When ilmenite-type LiTaO3 is calculated with DFT-r2SCAN, the first moment of the normalized lithium partial phonon density of states is 260 cm^-1, the first moment of the normalized tantalum partial phonon density of states is 179 cm^-1 and the first moment of the normalized oxygen partial phonon density of states is 464 cm^-1.

We ran DFT-r2SCAN on Mg6HfO8 (space group Fm-3m) and found that its first moment of the normalized magnesium partial phonon density of states is 314 cm^-1, its first moment of the normalized hafnium partial phonon density of states is 175 cm^-1 and its first moment of the normalized oxygen partial phonon density of states is 437 cm^-1.

When Fe2F5·2H2O (space group C2/c) is calculated with r2SCAN+U, the first moment of the normalized iron partial phonon density of states is 244 cm^-1, the first moment of the normalized oxygen partial phonon density of states is 389 cm^-1, the first moment of the normalized hydrogen partial phonon density of states is 1677 cm^-1 and the first moment of the normalized fluorine partial phonon density of states is 278 cm^-1.

We ran DFT-r2SCAN on LaNi2P2 (space group I4/mmm) and found that its first moment of the normalized lanthanum partial phonon density of states is 110 cm^-1, its first moment of the normalized nickel partial phonon density of states is 160 cm^-1 and its first moment of the normalized phosphorus partial phonon density of states is 268 cm^-1.

We ran r2SCAN+U on CuFe5O8 (space group F-43m) and found that its first moment of the normalized copper partial phonon density of states is 142 cm^-1, its first moment of the normalized iron partial phonon density of states is 242 cm^-1 and its first moment of the normalized oxygen partial phonon density of states is 429 cm^-1.

We ran DFT-r2SCAN on Zr5Ni4Al (space group P4/m) and found that its first moment of the normalized zirconium partial phonon density of states is 147 cm^-1, its first moment of the normalized nickel partial phonon density of states is 156 cm^-1 and its first moment of the normalized aluminum partial phonon density of states is 260 cm^-1.

We ran r2SCAN+rVV10 on NiGa2S4 (space group P-3m1) and found that its first moment of the normalized nickel partial phonon density of states is 171 cm^-1, its first moment of the normalized gallium partial phonon density of states is 184 cm^-1 and its first moment of the normalized sulfur partial phonon density of states is 272 cm^-1.

We ran DFT-r2SCAN on Cs2Al2O(PO4)2 (space group P-1) and found that its first moment of the normalized cesium partial phonon density of states is 57 cm^-1, its first moment of the normalized aluminum partial phonon density of states is 488 cm^-1, its first moment of the normalized phosphorus partial phonon density of states is 646 cm^-1 and its first moment of the normalized oxygen partial phonon density of states is 505 cm^-1.